NaRhS2 (sodium rhodium sulfide) (No. 160) | HSE06 | mean atomic volume 18 Å3/atom
intermetallic Sc6PtAl2 (No. 189) | MACE-MPA-0 (machine-learned potential) | mean atomic volume 21 Å3/atom
BeCu2SnS4 (I-42m) | B3LYP | calculated direct gap Eg,dir 1.469 eV
HgBe7S6Se2 (P3m1) | PET-OMat-S (machine-learned potential) | formation energy per atom -0.8 eV atom⁻¹
InSe (indium selenide), 2D slab | PBEsol (remark: without LO-TO splitting) | highest phonon wavenumber at q = 0 (without LO–TO splitting) 226 cm-1
Nb6MgPd3 (Amm2) | r2SCAN | compression modulus 162 GPa
intermetallic AgCd5 (No. 123) | PET-OMAD-S (machine-learned potential) | formation energy per atom 0.0 eV atom⁻¹
CeAuGe (P63mc), -2.4% biaxial strain in the (11-20) plane | LDA | magnetic moment per atom 0.3 μB/atom